DFT results

| formula | space group | system | functional | result |
|---|---|---|---|---|
| trigonal Cs1 Mo1 O6 S1 | P312, no. 149 | - | mBEEF | largest spin moment on one atom 0.824 μB |
| thortveitite-type indium germanate | - | +3% shear strain between [001] and [010] | r2SCAN+D3(BJ) | energy relative to the unstrained cell 2.359 meV/atom; shear stress 1.948 GPa |
| Y4AsSb2Se | P2/m | - | PET-MAD-S 1.6 (machine-learned potential) | formation energy -1.68 eV per atom |
| orthorhombic Be8 Ta3 Ti1 | Fmmm, no. 69 | - | PBEsol | volume 11.2 Å³ per atom |